Simulation summary

An O atom (neighbours Ga at 1.85 Å (which has 4 O), Zn at 2.06 Å (5 O), In at 2.18 Å (5 O); 1.74 Å from the defect) at an O vacancy (charge +2; the missing O was bonded to 2 In and 2 Zn; nearest metals In at 2.0 Å, Zn at 2.5 Å, In at 2.6 Å, Zn at 3.1 Å and Zn at 3.3 Å) in low-density a-InGaZnO4 model with ρ = 5.53 g·cm⁻³ (1 eV broadening, energies calibrated against the measured ZnO peak) was studied in LAK with a full core hole on r²SCAN geometries (remark: such values missed their lab check; a learned potential made the glass; includes a lasting rearrangement of the glass), where its oxygen K-edge XAS onset (0.25 Mb cross-section threshold) equals 531.50 eV, its centroid energy of the O K-edge absorption spectrum between 528 and 548 eV equals 538.20 eV, its oxygen K-edge absorption peak energy (1st of 3 peaks) equals 534.1 eV, its position of the 2nd of 3 oxygen K-edge absorption peaks equals 540.4 eV and its position of the 3rd of 3 oxygen K-edge X-ray absorption peaks equals 544.0 eV.